Simulation summary

[DFT-HSE06] Ti2TaNbCu8 (C2/m, No. 12), (010)-plane biaxial strain: +2%: calculated electronic band gap = 0.0 eV
[LDA (VWN)] Si3Sn (Pm-3m) (remark: doubtful): average DOS within approximately ±0.2 eV of the Fermi level = 0.403 states/eV per atom
[HSE12s] hexagonal InFeO3, at p = 12 GPa (remark: not the ground state): max. atomic spin moment ms = 4.193 μB
[TASK] In2Ga2Se3Te (Cm, No. 8), (100)-plane biaxial strain: +2%: calculated minimum vertical band gap = 1.147 eV
[MACE-MPA-0 (machine-learned potential)] Zn2SnSiAs4 (I-42m, No. 121), at p = 1.5 GPa: lowest zone-center optical phonon frequency (negative if imaginary) = 71.00 cm⁻¹
[MACE-MPA-0 (machine-learned potential)] Mg2Hg3O5 (I4/mmm): lowest zone-center optical phonon frequency (negative if imaginary) = -61.00 cm⁻¹
[TM] CuNb2Sb3 (P-4m2), +0.75% uniaxial strain along [001]: average DOS within approximately ±0.2 eV of the Fermi level = 0.609 states/eV per atom, strain energy = 0.517 meV atom⁻¹, uniaxial stress σ (positive in tension) = 1.397 GPa
[optB88-vdW] YAlO2S (P4mm, No. 99): calculated electronic band gap = 3.4 eV